Simulation summary

crystal; space group; case; theory; remark; result
amorphous indium gallium zinc oxide with an atomic ratio of In:Ga:Zn = 1:3:2; -; "Zn atom (bonded to 5 O; to 6 O without the defect; 3.64 Å from the defect) at interstitial H (charge -1; as a hydroxyl; nearest metals Zn at 2.3 Å, Ga at 2.4 Å, Ga at 2.4 Å, In at 2.8 Å and In at 3.2 Å)"; r2SCAN meta-GGA; "not checked against measurements; a learned potential made the glass; metals trap two of the electrons, and in HSE06 such forms are almost never as stable as charge +1; includes a lasting rearrangement of the glass; without the cell's charged background, about 0.2 eV higher per unit of positive charge; with the core hole its sign may differ"; "Zn 1s XPS binding energy shift (initial-state approximation) referenced to the mean of all Zn sites in the defect-free film -0.04 eV; initial-state chemical shift of the Zn 1s XPS binding energy from the same atom's defect-free value 0.42 eV"
non-crystalline SiO₂ with 4.1 surface OH groups per square nanometer; -; "reaction O-[C4H12NSi]* + HfCp(NMe2)3 → O-Hf(C5H5)(NMe2)2* + [C4H12NSi]NMe2 (HfCp(NMe2)3 = (cyclopentadienyl)tris(dimethylamido)hafnium) at a full inhibitor layer of bis(dimethylamino)dimethylsilane (bound by SiMe2(NMe2)2 + H* → SiC4H12N* + C2H7N; 2.1 per nm²), supercell area 1.45 nm², p_gas = 10 Pa"; transition-state theory on ωB97M-V//r2SCAN+rVV10; "not checked against measurements; an unconfirmed saddle; one patch of a glass that a learned potential made; the slab has a lower form; with estimated vibrations"; log10 of the rate constant from the adsorbed state in s⁻¹ at 250 °C -13.4
SiF₂CH₃ adsorption on Ni-terminated δ-Ni₂Si(100), axes ordered b < a < c; -; -; rev-vdW-DF2; -; "d_min(C–Ni), adsorbate C to surface Ni 2.30 Å; d_min(Si–Ni), adsorbate Si to surface Ni 2.25 Å; maximum C–H bond distance in the adsorbate 1.13 Å; r(C–Si) within the adsorbate 1.91 Å; r(Si–F) within the adsorbate 1.62 Å"
non-crystalline HfO₂ with 6.7 surface OH groups per square nanometer; -; "reaction [C6H6N]* + MoCl5 → Cl* + [C6H6N]MoCl4 at a full inhibitor layer of aniline (bound by aniline + OH* → C6H6N* + H2O; 4.2 per nm²), A = 1.19 nm² per cell"; rev-vdW-DF2//r2SCAN+rVV10; "not checked against measurements; from a constrained structure, not a true saddle; one patch of a glass that a learned potential made; the adsorbed precursor is ionized, so this holds only at about one per cell"; activation energy from the adsorbed state 1.29 eV
hexagonal Ti (titanium); P6₃/mmc; O bound to a monovacancy, O at a site neighboring 5 Ti; r2SCAN meta-GGA; -; "nearest O–Ti separation 2.03 Å; d(O–nearest occupied ideal Ti site) 2.00 Å; off-centre distance of O from the nearest Ti vacancy site 2.1 Å"
triclinic HfZrO₄ (HZO); P1̄; O-site N, ordered alloy, Wyckoff 2i, site environment 1 Hf + 2 Zr + 1 O, d_avg = 2.20 Å; DD-RSH-CAM; this method missed its lab check; "transition level ε(+4/+2) measured from the VBM 2.18 eV; transition level ε(+4/+2) measured down from the CBM 4.33 eV; transition level ε(+2/0) measured from the VBM 2.59 eV; transition level ε(+2/0) measured down from the CBM 3.92 eV; transition level ε(0/−1) measured from the VBM 2.85 eV; transition level ε(0/−1) measured down from the CBM 3.66 eV"
a-Ga-Zn-O (cation ratio Ga:Zn = 1:2); -; "Zn atom (bonded to 4 O; 3.14 Å from the defect) at an O vacancy (charge +2; the missing O was bonded to 1 Ga and 3 Zn; nearest metals Ga at 2.1 Å, Zn at 2.2 Å, Zn at 2.4 Å, Zn at 3.1 Å and Zn at 3.1 Å)"; LAK on r2SCAN geometries; "such values missed their lab check; a learned potential made the glass; the sign means little, as η is near 1"; ⁶⁷Zn NQCC (C_Q) -20.2 MHz
AB-type thermal ALD of CoSi (A = Co(acac)3, B = Si₂H₆) on the Co,Si-terminated CoSi(100) surface; -; doses: 10 Pa for 2 s then 100 Pa for 10 s, with 5 s purges, acac: acetylacetonate; a mean-field microkinetic model on RPBE//rev-vdW-DF2 (worse than guessing on published processes); "this model missed its lab check; the model has no sink for the precursor's carbon, so any that stays limits growth; no growth of CoSi; that may be false, as this functional puts deposition too far uphill"; "net Co atom uptake per ALD cycle at 100 °C 0.00 atoms/nm²; net Si atom uptake per ALD cycle at 100 °C 0.00 atoms/nm²; net Co atom uptake per ALD cycle at 200 °C 0.00 atoms/nm²; net Si atom uptake per ALD cycle at 200 °C 0.00 atoms/nm²; net Co atom uptake per ALD cycle at 300 °C 0.00 atoms/nm²; net Si atom uptake per ALD cycle at 300 °C 0.00 atoms/nm²"
non-crystalline Al₂O₃ carrying 7.2 OH per nm² of surface; -; "O atom (in CO2; bonded to C, and to Al of the surface) of reacted CO2 (turned into CHO3 (with OH from the slab, on Al)), adsorption density 0.90 nm⁻²"; HSE06 ΔSCF on r2SCAN+rVV10 geometries; "one small patch, and a learned potential made the glass; the surface is metastable, as it has a lower form; other products may be lower"; "BE(O 1s) relative to E_vac of the surface prior to adsorption (single-line experimental calibration) 537.70 eV; O 1s core-level shift with respect to the substrate line 1.71 eV"
bond-breaking step HCOOH* → COOH* + hydrogen adatom on rhodium (111) with a preadsorbed CO density of 9.9 nm⁻²; -; in-plane cell area 1.01 nm²; harmonic transition-state theory on r2SCAN+rVV10//rev-vdW-DF2; "the same calculation in rev-vdW-DF2 missed its lab check on clean surfaces' barriers; the slab's lower magnetic state isn't used"; "200 °C forward rate constant, log10(k/s⁻¹) 0.8; 300 °C forward rate constant, log10(k/s⁻¹) 2.7; 400 °C forward rate constant, log10(k/s⁻¹) 4.1; 300 °C reverse rate constant per site at unit coverages, log10(k/s⁻¹) 4.6; log10 of the reactive uptake coefficient at 300 °C, excluding site blocking by the layer -4.4"
hexagonal lanthana; P3̄m1; interstitial H atom neighboring a native O interstitial, lowest-energy configuration for each charge state; HSE06 hybrid DFT; "the same atoms are lower as another defect; the pair may not be bound; the supercell may bias an open shell's anisotropy; not checked against measurements"; "lowest principal value of the defect elastic dipole, q = +2, Fermi energy at the valence-band maximum (expansion positive) 14.5 eV; intermediate principal component of the defect elastic dipole in charge state +2, Fermi energy at the valence-band maximum, positive for a defect that expands the host 17.1 eV; P1 in the +2 charge state for EF = Ev (elastic dipole principal values ordered P1 ≥ P2 ≥ P3, positive for dilatation of the crystal) 20.6 eV"
single Pd atom on free-standing monolayer 1H-MoS₂ with a V_MoS3 vacancy complex (one Mo and three neighbouring S, cut from the upper face); -; -; rev-vdW-DF2 on r2SCAN+rVV10 geometries; "not checked against measurements; assumes that the spin changes freely; leaving the opening costs more"; "penetration barrier from above, relative to the landing site 0.65 eV; Ea for penetration of the sheet from below, from the landing site 0.06 eV"